Calculated properties

Compound, Space group, Method, Result
MoLiBr6, C2/m, r2SCAN+U+rVV10 shifted to the HSE06 gap, calculated absorption onset relative to the band gap 0.13 eV; optical absorption edge at 10 μm⁻¹ (direct transitions only) 1.26 eV; direct absorption coefficient at 589 nm 33 per μm; limiting efficiency of a 0.5-micrometre-thick solar cell based on the direct absorption spectrum 28.6 %
Rh12SrSi6, R-3m, r²SCAN, ε1 at 633 nm 1.8; imaginary relative permittivity (2nk) at 633 nm 18
LaFe2C3, Cmcm, r²SCAN, ⟨V_Bader⟩(La) 20.8 Å^3; ⟨V_Bader⟩(Fe) 10.1 Å^3; ⟨V_Bader⟩(C) 11.8 Å^3
MgIn2Se4 (magnesium indium selenide), P-1, r2SCAN+rVV10, electron effective mass at 5° from the normal to the ac plane 0.16 m_0; effective mass of electrons in the plane perpendicular to that direction 0.17 m_0